First-principles data

compound & symmetry & system & functional & remark & result \\
\hline
lithium ytterbium copper phosphide (LiYbCu2P2) & P-3m1 & (10-10) slab, film thickness 6.8 Å & SevenNet-0 (machine-learned potential) & - & surface energy 1.28 J m-2 \\
ordered WS0.5Te1.5 & Pm & nanosheet, 2-layer slab & r2SCAN+rVV10 & - & DOS near E_F (about ±0.2 eV) 0.155 states/eV per atom \\
calcium manganese iodide (Ca2MnI6) & P-31m & nanosheet, 1-layer & r2SCAN+rVV10 & - & CBM depth below vacuum 3.45 eV \\
scandium indium aluminum nitride (Sc2InAl3N6) & Pmm2 & oxygen replacing nitrogen (next to 4 Al and 2 In), on 1 of 24 sublattice sites & DFT-HSE06 & doubtful: it includes the strain energy of another functional's geometry & substitutional energy -2.01 eV \\